Within PBE+D3(BJ), Cu₃InO₂ (Pmma) (at p = 8 GPa) is found to have a theoretical band gap of 0.0 eV.